Computed values

We ran r2SCAN meta-GGA on triclinic AlPSeS$_{3}$ [#1] and found that its formation enthalpy is -0.63 eV atom⁻¹. We ran r2SCAN meta-GGA on hexagonal SrAg$_{5}$ [#191] and found that its elastic stiffness C11 is 94.9 GPa, its elastic stiffness C12 is 51.6 GPa, its elastic stiffness C13 is 54.3 GPa, its elastic stiffness C33 is 128 GPa and its elastic stiffness C44 is 23.2 GPa. We ran r2SCAN meta-GGA on orthorhombic YPtGeSi [#63] and found that its elastic stiffness C11 is 165 GPa, its elastic stiffness C12 is 102 GPa, its elastic stiffness C13 is 67.7 GPa, its elastic stiffness C22 is 197 GPa, its elastic stiffness C23 is 117 GPa and its elastic stiffness C33 is 197 GPa. When CaPdPtGa5 [Imm2] is calculated with r2SCAN meta-GGA, the ε″ (interband, 0.5 eV) is 44, the ε″ (interband, 0.75 eV) is 39, the ε″ (interband, 1 eV) is 41, the ε″ (interband, 1.25 eV) is 36, the ε″ (interband, 1.5 eV) is 36 and the ε″ (interband, 2 eV) is 24. We ran r2SCAN meta-GGA on triclinic TlPO$_{4}$·H$_{2}$O [#2] and found that its energy above the convex hull is 0.0 meV per atom, its cohesive energy is 4.23 eV atom⁻¹, its crystal density is 5.43 g/cm^3 and its ΔE$_{f}$ with SOC is -1.514 eV atom⁻¹. When orthorhombic HfNiPdPt [#47] is calculated with r2SCAN meta-GGA, the unscreened Drude plasma frequency ħω_p is 2.54 eV, the minimum unscreened plasma energy over polarizations is 2.45 eV, the threshold photon energy ħω_ib for interband absorption is 0.74 eV, the solar absorptance α$_{s}$ (opaque) is 43 %, the daylight transmission at 10 nm thickness is 10 % and the width of the energy range where the principal components of Re ε differ in sign is 0.00 eV. We ran r2SCAN meta-GGA on tetragonal Y$_{5}$Ni$_{2}$Cu [#140] and found that its L* (CIELAB colour) is 80, its a* is -1, its CIE 1976 b* coordinate is 4 and its C* (CIELAB color) is 4. We ran r2SCAN meta-GGA on monoclinic Fe$_{3}$Ni$_{4}$Ir [#12] and found that its cell volume per atom is 11.6 A^3/atom. When tetragonal Ca$_{2}$LaZn$_{2}$ [#127] is calculated with r2SCAN meta-GGA, the width of the energy range where the principal components of Re ε differ in sign is 0.00 eV and the average imaginary part of the interband relative permittivity (800–2500 nm) is 31. When hexagonal In$_{2}$Bi [#194] is calculated with r2SCAN+rVV10, the formation enthalpy is 0.02 eV atom⁻¹. We ran r2SCAN meta-GGA on tetragonal Nb$_{5}$AlAs$_{2}$ [#140] and found that its electron occupation of the 4p subshell per arsenic atom is 3.5 and its E$_{F}$-referenced center of mass of the occupied As 4p partial DOS is -4.67 eV. We ran r2SCAN+rVV10 on C8H16LiNO [P-1] and found that its m$_{e}$* at 6° from b is 1.3 m_0, its effective mass m$_{n}$* for electrons 11° away from [101] is 1.9 m_0 and its effective mass m$_{n}$* for electrons 11° away from [10$\bar{1}$] is 14 m_0.